Computed values

Crystal, Symmetry, Functional, Mean interatomic distance between calcium and its 8 nearest neighbouring atoms [angstrom], Mean interatomic distance between strontium and its 8 nearest neighbouring atoms [angstrom]
SrCaHf2O4F4, Pm, GGA-PBE, 2.461, 2.515